First-principles data

- SiO2(101) (α-cristobalite, single SiOH: 4.9 nm⁻²), surface O atom (bonded to H and Si, and to W of the adsorbate; donating an H bond to O; 0.2 Å below the adsorbate-free surface's top heavy atom) beside the adsorbed product of the step O-WCl4* + NH3 → O-WCl3(NH2)* + HCl (earlier: WCl5 binds at O-H and loses Cl as HCl), surface concentration Γ = 0.61 nm⁻²: r²SCAN ΔSCF on r²SCAN+rVV10 geometries (remark: its lab check passed, but had no case like this; the product may have lower forms) O 1s BE (vs. E_vac of the adsorbate-free surface, one-point calibration to experiment) 538.91 eV, O 1s CLS relative to the substrate component 0.94 eV, initial-state part of BE(O 1s) − BE(substrate O 1s) 0.89 eV, final-state term of ΔEB(O 1s) relative to the substrate peak 0.05 eV
- surface-hydroxylated m-HfO2(001) (7.6 OH_br/nm²), surface O atom (bonded to H and 2 Hf; donating an H bond to Br; 0.2 Å below the adsorbate-free surface's top heavy atom) beside reacted HBr (split into Br (on Hf) and H (on O)), surface concentration Γ = 0.95 nm⁻²: PBEsol ΔSCF on r²SCAN+rVV10 geometries (remark: its lab check passed, but had no case like this; other products may be lower) O 1s BE (vs. E_vac of the adsorbate-free surface, one-point calibration to experiment) 536.78 eV, O 1s CLS relative to the substrate component 1.38 eV
- OH-terminated amorphous Al2O3 (7.2 OH nm⁻²), surface O atom (bonded to H and Al, and to Ta of the adsorbate; donating an H bond to O; 0.6 Å below the adsorbate-free surface's top heavy atom) beside intact adsorbed Ta(NMe2)5, surface concentration Γ = 0.45 nm⁻²: PBEsol ΔSCF on r²SCAN+rVV10 geometries (remark: its lab check passed, but had no case like this; one small patch, and a learned potential made the glass; the surface is metastable, as it has a lower form; partly dissociated, with a bond stretched by over 18%; at best metastable, as a reacted form is lower; a bond of the surface opens) O 1s BE (vs. E_vac of the adsorbate-free surface, one-point calibration to experiment) 536.49 eV, O 1s CLS relative to the substrate component 0.44 eV